crystal	symmetry	case	method	result
Ta3TiV6W2	R3m	-	HSE12s	density of states within about 0.4 eV of the Fermi level 0.873 states/eV per atom; energy of mixing from Ta2V3W and Ti2V3W in the R-3m structure 1.442 meV/atom
TaN	P-62m	Ag substituting for Ta (3-fold site), 11.1% Ag	PBEsol	density of states within about 0.4 eV of the Fermi level 0.260 states/eV per atom